Simulation summary

## 2HF-mediated cleavage of the Si–O bond in the SiO_xN_y cluster Si(NH2)3–OSiH3 in aqueous solution, 3 more waters included explicitly, 1 mol dm⁻³ etchant with its components already associated, proceeds associatively
LC-ωPBE-D3(BJ)/SMD//B3LYP-D4 results
remark: this method missed its lab check; the change with temperature is unreliable; probably overstates the barrier, as another protonated group would leave first
log₁₀(k_TST/s⁻¹) per bond (80 °C, [preassociated etchant] = 1 M): 1.2

## an extra O atom in amorphous Hf41Si11N48, mean over cells, most stable site half filled in equilibrium with ideal triplet O2 gas
PBEsol on rescaled r2SCAN geometries results
remark: not checked against measurements; a most stable site has a host atom moved to another place, and a lower one may have been missed; a learned potential made the glass
log₁₀(P_gas/1 bar) at T = 25 °C: -159.2
log₁₀(P_gas/1 bar) at T = 100 °C: -125.3
log₁₀(P_gas/1 bar) at T = 400 °C: -65.4

## alpha-SnO (space group P4/nmm), F on O's site next to a vacancy of Sn, charge -1, atom: Sn with 3 O at 2.09 to 2.26 Å and 1 F at 2.34 Å, 2.3 Å from the defect
HSE06 ΔSCF on r2SCAN geometries results
remark: such values missed their lab check, which had only other elements
ΔBE(Sn 3d) vs. defect-free bulk: -0.14 eV

## aqueous cleavage of the Si-N bond of Si(SiH3)2(NH2)-NHSiH3 (a cluster model of silicon-rich nitride) by water (helped by H3PO4), 1 M etchant, 3 more waters treated explicitly, associative channel
r2SCAN-D4/SMD//B3LYP-D4 results
remark: this method missed its lab check; in ωB97M-V/SMD it lies below a neighboring minimum, so is no barrier from that side
TS4 Gibbs energy ΔG referenced to the separate reactants at 25 °C (transfer of hydrogen): -9.3 kJ mol⁻¹

## gas-phase protolysis Ni(acac)2 + CH3CH(CH3)OH → Ni(CH3CH(CH3)O)(acac) + Hacac, Hacac: acetylacetone (enol), acac: acetylacetonate
r2SCAN-D4//ωB97X-D3(BJ) results
remark: the same calculation in ωB97M-V missed its lab check on transition metals' reaction enthalpies; a ground state's spin is unsure
ΔHr(T = 298 K): 93.7 kJ mol⁻¹

## polar orthorhombic hafnium oxide (space group Pca21), fluorine substituting for oxygen neighboring titanium substituting for hafnium, charge 0, spin 1/2, on the O site with 3 Hf at a mean 2.10 Å, about C1 symmetry, nucleus: O with 2 Hf at 2.01 to 2.09 Å and 1 Ti at 2.12 Å, 2.12 Å from the atom with the most spin
DFT-HSE06 results
remark: the electron may be partly the host's own
principal component of A(¹⁷O) with the smallest absolute value: -1.61 MHz
¹⁷O HFC principal value Aii (second largest in magnitude): 4.20 MHz
largest-magnitude principal value of the ¹⁷O hyperfine tensor: 4.79 MHz
core-polarization contribution to the ¹⁷O isotropic hyperfine coupling constant: 0.58 MHz

## the aqueous cleavage of the W-O bond of WO2(OH)-OWO2OH (a cluster model of WO3) by HF2⁻ with NH4⁺, 3 further explicit waters, etchant at 1 mol/L, its parts already together, a path on which the metal first binds the new group
PBE0-D3(BJ)/SMD//B3LYP-D4 results
remark: this method missed its lab check; includes the metal's uptake of water; the metal may hold too few waters; forms with a further bridge, which can be much lower, were left out
Gibbs free energy of the first intermediate (bond intact, new non-water ligand on the metal) relative to the separated reactants at 25 °C: -55.5 kJ mol⁻¹
relative Gibbs energy ΔG of INT2 (bond uncleaved, incoming non-water group bound to the metal, 25 °C, separated reactants as zero): -83.1 kJ mol⁻¹
ΔG(separated reactants → product complex) at 25 °C: -47.4 kJ mol⁻¹

## clean TiN(100), ordered monolayer of the phosphonic acid C18H39O3P (R-PO(OH)2 → RPO3H* + ½ H2, R = octadecyl)
BEEF-vdW on rev-vdW-DF2 geometries results
remark: not checked against measurements; a small difference, which magnifies errors
ΔE_rxn per additional molecule for a coverage change from 3.20 to 3.74 nm⁻² (exothermic if negative): -4.1 eV
ΔE_rxn per additional molecule for a coverage change from 3.74 to 4.48 nm⁻² (exothermic if negative): -3.4 eV

## O interstitial near the interface of noncrystalline SiO2 on noncrystalline InGaZnO4 (model 2), depth 0.4 Å in a-SiO2 from interface 2, 2 O bonds at charge +2, 1 Si + 2 Zn bonds at charge -2, Fermi level at the a-InGaZnO4 valence-band maximum, referenced to O2 molecules
DFT-r2SCAN results
remark: one site in one model; not checked against measurements
formation energy of the +2 charge state: 0.76 eV
formation energy of the +1 charge state: 0.97 eV
formation energy of the 0 charge state: 1.39 eV

## amorphous SiO2 surface carrying 4.1 × 10¹⁴ OH/cm², band of the antisymmetric deformation of CH3 bonded to C (mixed with the bend of CH bonded to two C and Ru; 3 modes per cell) at the reacting site before the step O-H* + O-Ru(EtCp)* → (O)2Ru* + EtCpH (earlier: Ru(EtCp)(dmpd) binds at O-H and loses dmpd as Hdmpd; dmpd = 2,4-dimethylpentadienyl), lateral cell size 1.5 nm²
r2SCAN+rVV10 results
remark: not checked against measurements; one small patch, and a learned potential made the glass
IIR per cell (E ⊥ surface): 1.0 km/mol

## a regular Al-O bond near the interface of amorphous Al2O3 on β-Ga2O3(-201), 1.1 Å into the amorphous Al2O3 from interface 2, total charge 0, reaction: Al-O + H2 → Al-H + H-O
DFT-HSE06 results
remark: one path at one site in one model; not checked against measurements
IS energy referenced to the separated reactants, neutral site and gas-phase H2: 0.46 eV
apparent activation energy relative to the separated neutral site and gas-phase H2: 1.59 eV
energy of the final state with respect to the neutral site plus free H2: 1.52 eV

## pristine Co(0001), C atom (in C11H10Co2O5; bonded to O and Co, and to 3 Co of the surface; one of 3 alike) of the adsorbed product of the step CCTBA → CO* + C11H10Co2O5* (CCTBA dissociates at its Co-C bond), surface concentration Γ = 1.19 nm⁻²
RPBE ΔSCF on r2SCAN+rVV10 geometries results
remark: its lab check passed, but had no case like this; the product may have lower forms
C 1s binding energy (referenced to the Fermi level, calibrated to one measured line): 285.44 eV

## perovskite SrTiO3 with 1 In_Ti and 1 Nb_Ti substitutions in 8 formula units, stress-free P1 cell, most stable ordering found, pseudocubic frame with a ≤ b ≤ c
DFT-PBEsol results
remark: the same calculation in r2SCAN+rVV10 missed its lab check; the cell is polar, so this may be a frozen ferroelectric's response; omits the quantum motion that keeps real SrTiO3 non-polar
soft-mode wavenumber along a: 41 cm-1
soft-mode frequency ωs in the b direction: 84 cm-1
frequency of the soft mode polarized along c: 125 cm-1
soft-mode fraction of the ionic dielectric constant along a: 0.12
relative contribution of the soft mode to the lattice dielectric constant along b: 0.19
c-axis soft-mode contribution normalized to the c-axis ionic dielectric constant: 0.12

## low-density amorphous InGaZnO4 (4.75 g/cm³), O atom (bonded to 2 In and 1 Zn; 3.79 Å from the defect) at an O vacancy holding two H (charge 0; as two H on metals; the missing O was bonded to 2 In, 1 Ga and 1 Zn; nearest metals In at 2.0 Å, Ga at 2.3 Å, Zn at 2.6 Å, In at 2.6 Å and Zn at 3.5 Å)
LAK on r2SCAN geometries results
remark: such values missed their lab check; a learned potential made the glass; includes a lasting rearrangement of the glass
¹⁷O quadrupole coupling constant (C_Q): 4.46 MHz

## monoclinic ZrO2 (space group P21/c), C on O's site next to Nb on Zr's site, charge 0, spin 1/2, on the O site with 4 Zr at a mean 2.21 Å, about C1 symmetry
DFT-HSE06 results
remark: this charge is never the stable one
total spin-up minus spin-down population of the C atoms: 0.70 electrons
total spin-up minus spin-down population of the Nb atoms: -0.01 electrons
total spin-up minus spin-down population of the O atoms: 0.21 electrons
total spin-up minus spin-down population of the Zr atoms: 0.11 electrons

## HCOOH on Ru(10-15) with preadsorbed ethylbenzene (1.8 molecules/nm²), 1.69 nm² cell, PhEt: ethylbenzene
r2SCAN+rVV10//rev-vdW-DF2 results
remark: the same calculation in rev-vdW-DF2 missed its lab check on clean surfaces; an adsorbed state may be short-lived; the clean surface's cell may differ in width
E_ads − E_ads(clean surface), positive if weaker: 0.12 eV

## amorphous Ga-Zn oxide (Ga:Zn = 2:1), O atom (bonded to 3 Ga; 3.75 Å from the defect) at interstitial H (charge +1; as a hydroxyl; nearest metals Zn at 2.3 Å, Ga at 2.4 Å, Zn at 2.8 Å, Ga at 3.0 Å and Ga at 3.1 Å)
DFT-r2SCAN results
remark: such values missed their lab check; a learned potential made the glass
¹⁷O quadrupole coupling constant (C_Q): 5.66 MHz
asymmetry parameter of the nuclear quadrupole interaction: 0.28

## V_O–N complex near the Al2O3/Al0.25Ga0.75N(0001) interface, Al2O3/Al0.25Ga0.75N interface #1 (Ga-polar, (0001)), 0.8 Å on the amorphous Al2O3 side
DFT-HSE06 results
remark: one site in one model
M_tot (spin) for charge state +2: 1 Bohr magnetons
d(N–N), shortest bond of the N atom, q = +2: 1.393 Å
net atomic charge on the N atom from IAO population analysis, charge state +2: -0.39 e
maximum Hirshfeld spin moment on a single atom (N), charge state +2: 0.53 Bohr magnetons

## amorphous In-Ga-Zn oxide (In:Ga:Zn = 3:2:1), O atom (bonded to 1 In, 1 Ga and 1 Zn at 1.84 to 2.13 Å), defect-free, quenched sample 5
LAK on r2SCAN geometries results
remark: such values missed their lab check; a learned potential made the glass
¹⁷O quadrupole coupling constant (C_Q): -4.38 MHz

## hexagonal MoP (molybdenum phosphide) (space group P-6m2), bound Cl–vacancy pair, with the vacancy on the Mo site,, Cl adjacent to 2 Mo and 6 P
DFT-r2SCAN results
remark: rough, from a coarse k-mesh
trace of the relaxation volume tensor: 10.1 Å³

## rutile SnO2 (space group P42/mnm), Ca on Sn's site, net spin 3 μB at charge +1 and 2 μB at charge 0
DFT-r2SCAN results
remark: the spin is unsure; one charge would lose its carrier to a band; this method missed its lab check
(+1/0) thermodynamic transition level above the valence band edge: -0.30 eV
donor ionization energy (+1/0): 2.08 eV

## the reaction Ni(CH2CHCH2)Cp(g) + 2 chd(g) → Ni(s) + 10/3 C6H6(g) + 3 H2(g), chd: 1,3-cyclohexadiene
r2SCAN+rVV10//rev-vdW-DF2 results
remark: this method missed its lab check, putting depositions too far uphill
ΔEel for the reaction: -1.47 eV
reaction free energy at 200 °C with each gas at 1 bar: -3.75 eV
reaction free energy at 300 °C with each gas at 1 bar: -4.11 eV
reaction free energy at 400 °C with each gas at 1 bar: -4.47 eV

## a-InGaZnO (In:Ga:Zn = 3:1:2), Zn atom (bonded to 4 O; 3.31 Å from the defect) at interstitial H (charge -1; as H on metal; nearest metals In at 1.9 Å, In at 2.0 Å, Zn at 2.3 Å, Zn at 2.8 Å and In at 3.2 Å)
DFT-r2SCAN results
remark: not checked against measurements; a learned potential made the glass; usually not the lowest form at this charge; without the cell's charged background, about 0.2 eV higher per unit of positive charge; with the core hole its sign may differ
initial-state ΔBE(Zn 1s) vs. the Zn mean in the defect-free film: -0.23 eV
initial-state Zn 1s core-level binding energy shift relative to the same atom in the defect-free structure: -0.16 eV

## 3C-SiC (space group F-43m), Cu on Si's site, 3C polytype, charge 0, spin 3/2, about Td symmetry, nucleus: Cu with 4 C at 2.01 Å, part of the defect and with the most spin
PBEsol on HSE06 geometries results
remark: transition-metal guests' couplings missed their lab check; much of the isotropic part may be the PAW potential's error; the orbital term is left out, and may be large
Fermi contact contribution to the ⁶³Cu hyperfine coupling: -69.2 MHz

## interstitial H near the interface of SiO2 with Al0.25Ga0.75N of either polarity, 2.4 Å deep in amorphous SiO2, from the N-face Al0.25Ga0.75N(000-1) interface (no. 2), bonded to 1 O (charge +1) or 1 Ga (charge -1), EF at the Al0.25Ga0.75N valence-band edge, referred to H2 molecules
DFT-r2SCAN results
remark: one site in one model; not checked against measurements
formation energy of the +1 charge state: -2.18 eV

## SiH3N(CH3)2 adsorbed on Si-terminated CoSi2(111) precovered with 2.7 Me-amd per nm², 1.49 nm² cell, Me-amd: N,N'-dimethylacetamidinate
rev-vdW-DF2 results
remark: this method missed its lab check on clean surfaces; an adsorbed state may be short-lived; the layer has a lower arrangement that the search missed; the clean surface's cell may differ in width; it binds differently on the clean surface
E_ads − E_ads(clean surface), positive if weaker: 0.59 eV

## rhombohedral lanthanum aluminate, arsenic interstitial defect, each chemical potential set to the energy per atom of the pure element
DFT-HSE06 results
remark: a lower state may be missing; the guest may have taken a host atom's site; an unsure finite-size correction; not checked against measurements
defect formation energy of the +5 charge state for EF at the valence band edge: -2.80 eV

## the reaction HCOOH* → COOH* + H* on Mo(110) precovered with 4.5 N(CH3)2 per nm², 1.12 nm² cell
harmonic transition-state theory on rev-vdW-DF2 results
remark: this method missed its lab check on clean surfaces' barriers; the layer rearranges into a higher form than its reference, and a lower one may exist
log10 k_fwd (s⁻¹) at 200 °C: 11.4
log10 k_fwd (s⁻¹) at 300 °C: 11.6
log10 k_fwd (s⁻¹) at 400 °C: 11.8
log10(k_rev/s⁻¹) at 300 °C, per site at unit coverages: 4.9

## α-quartz GeO2 (space group P3121), P on Ge's site next to a vacancy of Ge, charge -1, C1 symmetry, local vibrational mode: the 3rd highest of 6 found about its light atoms, in a phonon gap
HSE06 at r2SCAN's lattice results
remark: its lab check passed, but had no case like this; further local modes may be missing
wave number within the harmonic approximation: 689 cm-1

## single tin adatom at an A-type step, with its square microfacet, on Ti(0001)
transition-state theory on r2SCAN+rVV10 with PBEsol's prefactor results
remark: this method missed its lab check on barriers
hop-over (roll-over) step-descent rate per path at 25 °C: 1.8e-06 s⁻¹
hop-over (roll-over) step-descent rate per path at 100 °C: 0.0085 s⁻¹
hop-over (roll-over) step-descent rate per path at 250 °C: 130 s⁻¹
hop-over (roll-over) step-descent rate per path at 400 °C: 29000 s⁻¹

## Mo–O bond cleavage in MoO2(OH)-OMoO2OH (MoO3 cluster model) by HF2⁻ and NH4⁺ in aqueous solution, reactants plus 3 explicit H2O, preformed etchant complex conc. 1 M, incoming group attaches to the metal first
ωB97M-V/C-PCM//B3LYP-D4 results
remark: this method missed its lab check; the change with temperature is unreliable; a lower path may exist; the metal has fewer neighbors than in many solids, so may react far more easily than its film; the metal may hold too few waters; ωB97M-V's barriers on metals are below measured ones; forms with a further bridge, which can be much lower, were left out
log₁₀(k_TST/s⁻¹) per bond (80 °C, [preassociated etchant] = 1 M): 3.5

## amorphous indium gallium oxide with an atomic In:Ga ratio of 3:1, Ga atom (bonded to 6 O; 3.71 Å from the defect) at interstitial H (charge -1; as H on metal; nearest metals In at 1.8 Å, In at 1.9 Å, In at 3.0 Å, In at 3.1 Å and In at 3.1 Å)
DFT-r2SCAN results
remark: not checked against measurements; a learned potential made the glass; usually not the lowest form at this charge; without the cell's charged background, about 0.2 eV higher per unit of positive charge; with the core hole its sign may differ
initial-state ΔBE(Ga 1s) vs. the Ga mean in the defect-free film: -0.24 eV
initial-state Ga 1s core-level binding energy shift relative to the same atom in the defect-free structure: -0.51 eV